PBEsol on HSE06 geometries run on β-Si3N4, osmium atom occupying a silicon lattice site, charge +2, spin 1, about Cs symmetry, nucleus: Os with 4 N at 1.81 to 1.89 Å, part of the defect and with the most spin (remark: the ground state is unsure) finished: spin density integrated over the atom's Voronoi cell = 0.920 electrons